YNi6Si4 (P-6m2) was studied in r2SCAN, where its small-sphere absorption in water over the 400–700 nm range equals 17 μm²/μm³ and its small-sphere absorption in water over the 700–1350 nm range equals 7.1 μm²/μm³.
Within r2SCAN, AlCeNi (P-62m, No. 189) is found to have a small-sphere absorption in water over the 400–700 nm range of 12 μm²/μm³ and a small-sphere absorption in water over the 700–1350 nm range of 4.2 μm²/μm³.
Within r2SCAN, ScSn6Ta6 (P6/mmm, No. 191) is found to have a small-sphere absorption in water over the 400–700 nm range of 14 μm²/μm³ and a small-sphere absorption in water over the 700–1350 nm range of 4.5 μm²/μm³.
AuInPt (Pmc21, No. 26) was studied in r2SCAN, where its small-sphere absorption in water over the 400–700 nm range equals 27 μm²/μm³ and its small-sphere absorption in water over the 700–1350 nm range equals 6.2 μm²/μm³.
MnNiP2Sc (I-4m2, No. 119) was studied in r2SCAN, where its small-sphere absorption in water over the 400–700 nm range equals 16 μm²/μm³ and its small-sphere absorption in water over the 700–1350 nm range equals 3.3 μm²/μm³.
Within r2SCAN, Y3ZnIn2 (P-3m1) is found to have a small-sphere absorption in water over the 400–700 nm range of 14 μm²/μm³ and a small-sphere absorption in water over the 700–1350 nm range of 3.6 μm²/μm³.
AuGeSn2Te4 (P2/m, No. 10) was studied in r2SCAN+rVV10, where its small-sphere absorption in water over the 400–700 nm range equals 8.8 μm²/μm³ and its small-sphere absorption in water over the 700–1350 nm range equals 2.8 μm²/μm³.
Ag2NSr4 (I4/mmm, No. 139) was studied in r2SCAN, where its small-sphere absorption in water over the 400–700 nm range equals 29 μm²/μm³ and its small-sphere absorption in water over the 700–1350 nm range equals 13 μm²/μm³.
AuS2Ta (P63/mmc, No. 194) was studied in r2SCAN, where its small-sphere absorption in water over the 400–700 nm range equals 11 μm²/μm³ and its small-sphere absorption in water over the 700–1350 nm range equals 2.7 μm²/μm³.
ScIrCuSi2 (I-4m2) was studied in r2SCAN, where its small-sphere absorption in water over the 400–700 nm range equals 20 μm²/μm³ and its small-sphere absorption in water over the 700–1350 nm range equals 5.9 μm²/μm³.
Within r2SCAN, C2CoYb (Amm2, No. 38) is found to have a small-sphere absorption in water over the 400–700 nm range of 17 μm²/μm³ and a small-sphere absorption in water over the 700–1350 nm range of 6.6 μm²/μm³.
Within r2SCAN, Mg2Pd8Sb (C2/m, No. 12) is found to have a small-sphere absorption in water over the 400–700 nm range of 21 μm²/μm³ and a small-sphere absorption in water over the 700–1350 nm range of 5.1 μm²/μm³.
Ag3FeTi8 (P4/mmm, No. 123) was studied in r2SCAN, where its small-sphere absorption in water over the 400–700 nm range equals 13 μm²/μm³ and its small-sphere absorption in water over the 700–1350 nm range equals 3.7 μm²/μm³.
Within r2SCAN, La2Pd2Si3 (Cmcm) is found to have a small-sphere absorption in water over the 400–700 nm range of 15 μm²/μm³ and a small-sphere absorption in water over the 700–1350 nm range of 5.8 μm²/μm³.
Within r2SCAN, Sc4ZrPt5 (P4/mmm) is found to have a small-sphere absorption in water over the 400–700 nm range of 33 μm²/μm³ and a small-sphere absorption in water over the 700–1350 nm range of 4.6 μm²/μm³.
Within r2SCAN, Ba2O6ScSn (Fm-3m, No. 225) is found to have a small-sphere absorption in water over the 400–700 nm range of 0.66 μm²/μm³ and a small-sphere absorption in water over the 700–1350 nm range of 7.4 μm²/μm³.